Simulation summary

Task: estimate the r²SCAN result for RbCaIrH6 (P63mc).
Answer: magnetization M 0.00 μB/atom

Task: estimate the r²SCAN+U result for monoclinic La$_2$MnNiO$_6$.
Answer: electron density-of-states effective mass 1.09 m0, minimum CB to CB+1 separation ΔE$_{min}$ around the CBM 0.00 eV, electron effective mass in the lightest direction 1.09 m0, maximum directional electron effective mass 1.62 m0, vertical energy gap from the conduction band edge to the next band up 1.40 eV and DOS effective mass m$_d$* for holes 1.48 m0

Q: What does HSE06 give for F$_2$O$_3$P$_4$Si$_2$ (P2$_1$)?
A: The calculated E$_g$^dir is 1.70 eV.

Task: estimate the r²SCAN+rVV10 result for cubic Cl$_3$CsHg (Pm$\bar{3}$m).
Answer: mass per unit volume 4.96 g cm⁻³, E$_{hull}$ (compound itself excluded from the hull) 7 meV per atom, atomization energy per atom 2.59 eV per atom and electronic density of states at the Fermi level N(E$_F$) 0.04 per eV per atom

Task: estimate the r²SCAN+rVV10 result for As$_2$BCs$_2$Na (Immm).
Answer: low-frequency dielectric constant 8.8

Q: What does r²SCAN give for CaIn$_2$Pb$_2$ (C2/m)?
A: The average volume per atom is 28.6 Å³/atom.

Task: estimate the G0W0 with the Bethe-Salpeter equation (from r²SCAN) result for AgBa$_2$NaO$_4$ (I4/mmm) (remark: estimated for the indirect exciton, with the direct one at 1.95 eV).
Answer: calculated optical energy gap from BSE on top of G0W0 1.83 eV

Task: estimate the r²SCAN result for BeCNdRu$_2$ (Cmcm) (remark: 4f moments left out).
Answer: magnetization M 0.00 μB/atom

Task: estimate the HSE06 result for celsian (Al$_2$BaO$_8$Si$_2$).
Answer: optical permittivity ε$_{opt}$ 2.48, lowest optical phonon frequency at Γ 53 cm^-1 and ω$_{max}$(Γ) with LO–TO splitting 1141 cm^-1

Task: estimate the r²SCAN result for CoRh2H8 (P4/mmm).
Answer: average volume per atom 6.3 Å³/atom

Task: estimate the r²SCAN+rVV10 with independent particles and HSE06's gap, where absorption reaches 1 per μm result for AgI$_2$ (P2$_1$/c) (remark: by direct transitions alone, 0.47 eV above the indirect gap).
Answer: absorption onset (α = 1 μm⁻¹) 2.04 eV

Q: What does HSE06 give for LaN$_3$Zn$_3$ (P6$_3$/m)?
A: The magnetization M is 0.00 μB/atom.